{"formula": "α-cristobalite SiO₂(101) with 4.9 single Si-OH groups per nm²", "case": "reaction O-WCl4* + ZnEt2 → O-WEtCl3* + ZnEtCl (ligand swap with a co-reactant; following O-H* + WCl5 → O-WCl4* + HCl; the grafted W is bonded to one O and one OH of the surface), 1.63 nm² simulation cell", "xc": "r2SCAN+rVV10", "length of the new W-C bond in the product [Å]": 2.11}